First-principles data

crystal, symmetry, case, functional, remark, magnetic moment [μB/atom]
Fe5Ge(11-20) slab, P-3m1, 6.0 Å slab, GGA-PBEsol, -, 1.9
K2VCl3F(010) slab, Immm, 7.3 Å slab, r2SCAN+rVV10, not the ground state, 0.4
GdRuO4(001) slab, P21/c, 3.6 Å slab, r²SCAN, not the ground state, 1.3
MnNiSn, P63/mmc, "(11-20) surface, 6.5 Å film", r²SCAN, -, 1.4